Calculated properties

* ordered Sn0.25Si0.25Ge0.5 in R3m: DFT-PBEsol unit-cell parameter a 4.118 Å, lattice parameter c 40.52 Å, crystallographic density Dx 4.890 g/cc, avg. NN distance rNN 2.476 Å, d_min(Sn–first shell) 2.575 Å, largest Sn–ligand distance in the first coordination shell 2.649 Å
* ordered Sn0.5Si0.5O2 in P2: DFT-PBE (remark: doubtful) orientationally averaged effective hole mass (harmonic average) 5.438 mₑ
* fluorite ZrO2: revPBE computed E_gap 3.4 eV; vs observed: band gap 5.8 eV (cubic fluorite, indirect)
* ordered Ta0.5Nb0.5N in C2/m, biaxially strained by -1.5% in the (001) plane: DFT-PBE mean atomic volume 11 Å^3/atom